Q: What does DFT (r2SCAN) give for Ni at the Ru(0001)/Ta-terminated WC-type TaN(0001) coincidence interface (most stable site, one solute atom per 1.01 nm², matched at 16:13 surface cells, rotated by 13.9°, TaN strained by 2.2% and 2.2%) (remark: an idealized interface, with no sites tried inside the TaN)?
A: The smallest Ni-Ta spacing around the Ni solute is 2.45 Å, the smallest Ni-Ru spacing around the Ni solute is 2.50 Å, the Bader charge of the Ni solute is -0.23 e, the magnetic moment of the Ni solute (Hirshfeld) is 0.00 μB and the Voronoi polyhedral volume of the Ni solute atom is 13.2 Å³.